DFT results

Si2N2O (Cmc21), C on N's site next to a vacancy of N, in its lowest form at each charge / r²SCAN (remark: the pair may not be bound; not checked against measurements) / transition level above valence band (-1/-2) 3.88 eV / pressure coefficient of the transition level's height above the valence band (-1/-2) 35 meV/GPa / pressure coefficient of the transition level's depth below the conduction band (-1/-2) 31 meV/GPa
YAG (YAG), N substitutional on O / DD-RSH-CAM (remark: the host's gap may be too wide; this method missed its lab check) / transition level above valence band (+4/+3) 2.69 eV / transition level below conduction band (+4/+3) 5.38 eV / transition level above valence band (+3/0) 2.95 eV / transition level below conduction band (+3/0) 5.13 eV
4H-silicon carbide, B substitutional on C adjacent to an Al substitutional on Si, global-minimum configuration found for each charge state / r²SCAN (remark: its two charges lie on unlike sites or axes; one charge would lose its carrier to a band; not checked against measurements) / transition level above valence band (+4/0) -0.33 eV / pressure coefficient of the transition level's height above the valence band (+4/0) 11 meV/GPa / pressure coefficient of the transition level's depth below the conduction band (+4/0) -9 meV/GPa
galena (PbS) (Fm-3m), Ir on Pb's site / DD-RSH-CAM + a hydrogenic model with r²SCAN's band mass (remark: spin-orbit coupling matters here, and is left out; less sure for a partly filled d or f shell; this method missed its lab check) / transition level above valence band (+1/0) 0.59 eV / transition level below conduction band (+1/0) 0.00 eV